With G0W0 from r²SCAN, we obtain for Na3YSc2O6 (C2/m) a G0W0-corrected r2SCAN minimum direct band gap of 7.12 eV and a minimum direct gap minus fundamental gap from G0W0 on top of r2SCAN of 0.13 eV. Calculations on BaInAlTe4 (P4/nbm) (start: r²SCAN) with G0W0 from r²SCAN yield a G0W0-corrected r2SCAN minimum direct band gap of 2.27 eV and a minimum direct gap minus fundamental gap from G0W0 on top of r2SCAN of 0.00 eV.